Task: estimate the r2SCAN result for InCuAuTi in F-43m, No. 216.
Answer: unit cell dimension a 6.427 angstrom, volumetric mass density 10.59 g/cm3, average nearest-neighbour interatomic distance 2.783 angstrom and smallest interatomic separation 2.783 angstrom

Task: estimate the r2SCAN result for ordered Sn<sub>0.0625</sub>Ge<sub>0.0625</sub>Si<sub>0.875</sub> in R3m, No. 160.
Answer: unit cell dimension a 3.906 angstrom and unit-cell edge length c 76.70 angstrom

Q: What does r2SCAN give for gallium on the silicon site (GaSi) in Ba<sub>2</sub>SiSe<sub>4</sub> in Ama2, No. 40 (on 1 of 4 sublattice sites)?
A: The unit cell dimension a is 10.62 angstrom, the unit cell dimension b is 10.99 angstrom, the unit-cell edge length c is 7.751 angstrom, the average nearest-neighbor distance at the 4-coordinate dopant site is 2.424 angstrom and the relative change in volume per atom is 0.041 %.

Q: What does PBEsol give for palladium on the iridium site (PdIr) in Ir<sub>3</sub>PuB<sub>2</sub> in P6/mmm, No. 191 (on 1 of 18 sublattice sites)?
A: The unit cell dimension a is 5.523 angstrom, the unit-cell edge length c is 2.996 angstrom, the average nearest-neighbor distance at the 4-coordinate dopant site is 2.179 angstrom and the relative change in volume per atom is 0.129 %.

Q: What does r2SCAN give for zinc on the cobalt site (ZnCo) in CoAsO<sub>4</sub> in Pnc2, No. 30 (on 1 of 4 sublattice sites)?
A: The unit cell dimension a is 4.776 angstrom, the unit cell dimension b is 4.279 angstrom, the unit-cell edge length c is 5.286 angstrom, the average nearest-neighbor distance at the 6-coordinate dopant site is 2.008 angstrom and the relative change in volume per atom is 2.510 %.

Task: estimate the PBEsol result for Co<sub>2</sub>FeCr in I-4m2, No. 119 (remark: doubtful).
Answer: unit cell dimension a 3.462 angstrom and unit-cell edge length c 6.994 angstrom

Q: What does HSE06+D3 give for ordered Hf<sub>0.75</sub>Ti<sub>0.25</sub>Se<sub>2</sub> in R-3m, No. 166?
A: The unit cell dimension a is 7.384 angstrom, the unit-cell edge length c is 19.41 angstrom, the volumetric mass density is 6.606 g/cm3, the average nearest-neighbour interatomic distance is 2.605 angstrom and the average spacing between neighboring layers is 6.470 angstrom.

Q: What does r2SCAN give for Sr substituting for Ba in BaCaAu2 in P4/mmm (1 in 8)?
A: The unit cell dimension a is 3.809 angstrom, the unit-cell edge length c is 7.479 angstrom, the average nearest-neighbor distance at the 14-coordinate dopant site is 3.571 angstrom and the relative change in volume per atom is -0.911 %.